Computed values

amorphous In-Ga-Zn oxide (In:Ga:Zn = 1:3:6), Zn atom (neighbours O at 1.88, 1.88 and 1.90 Å; nearest metal Zn at 2.80 Å; 1.69 Å from the defect) at an O vacancy with one H 4.0 Å away (charge 0; as H on metal; the missing O was bonded to 1 Ga and 3 Zn; the metals nearest to the vacant site are Zn at 1.6 Å, Zn at 1.7 Å, Zn at 1.8 Å, Zn at 3.5 Å and Zn at 3.5 Å); HSE06 on r2SCAN geometries (remark: not checked against measurements; a learned potential made the glass; the isotropic part lacks core polarization; this form is never the stable one in HSE06); contact hyperfine coupling to the Zn-67 nucleus: -8.2 MHz; principal ⁶⁷Zn hyperfine coupling constant of smallest magnitude: -1.7 MHz; principal ⁶⁷Zn hyperfine coupling constant of intermediate magnitude: -10.4 MHz; principal ⁶⁷Zn HFCC (largest in magnitude): -12.6 MHz
In-Ga-Zn oxide (amorphous, 1:1:2 metal atomic ratio), Zn atom (neighbours O at 1.87, 1.90 and 1.96 Å; nearest metal In at 2.80 Å; 2.21 Å from the defect) at an O vacancy with one H 3.1 Å away (charge 0; as H on metal; the missing O was bonded to 2 Ga and 1 Zn; the metals nearest to the vacant site are In at 1.9 Å, Zn at 2.2 Å, Ga at 2.7 Å, In at 3.0 Å and Ga at 3.1 Å); DFT-r2SCAN (remark: not checked against measurements; a learned potential made the glass; it may ionize in a larger cell; the isotropic part lacks core polarization; this form is never the stable one in HSE06); contact hyperfine coupling to the Zn-67 nucleus: 54.4 MHz; principal ⁶⁷Zn hyperfine coupling constant of smallest magnitude: 48.6 MHz; principal ⁶⁷Zn hyperfine coupling constant of intermediate magnitude: 50.3 MHz; principal ⁶⁷Zn HFCC (largest in magnitude): 64.2 MHz